[vdW-DF2] Sc3RuAg2 (P4/mmm): formation energy from the elements = -0.47 eV per atom
[LDA] LiBaScSb2 (I-4m2): formation energy from the elements = -0.99 eV per atom
[PBEsol] YInSe3 (Pnma): formation energy from the elements = -1.14 eV per atom
[r²SCAN+SOC] Hf2InN (P63/mmc): formation energy from the elements = -1.14 eV per atom
[LAK] Ti2GaC (R3m) (remark: doubtful: it includes the strain energy of another functional's geometry): formation energy from the elements = -0.76 eV per atom
[vdW-DF-cx] Hf3Ir6Zn2Ga (Immm) (remark: doubtful: it includes the strain energy of another functional's geometry): formation energy from the elements = -0.76 eV per atom
[WC] Pt6AuSb (Fm-3m) (remark: doubtful: it includes the strain energy of another functional's geometry): formation energy from the elements = -0.09 eV per atom
[HSE06] SrZrO3 (P63/mmc): formation energy from the elements = -3.30 eV per atom [measured: SrZrO3 (Pnma): formation enthalpy -422.6 kcal/mol (298 K)]
[optB88-vdW] ZrSnBr8 (P2): formation energy from the elements = -1.32 eV per atom
[r²SCAN+D3(BJ)] RbKPb2Sb2 (P4mm): formation energy from the elements = -0.35 eV per atom
[MACE-MPA-0 (machine-learned potential)] BaSrB2O5 (P1): formation energy from the elements = -2.94 eV per atom
[r2SCAN] MgCd2Hg2Te5 (Imm2): formation energy from the elements = -0.51 eV per atom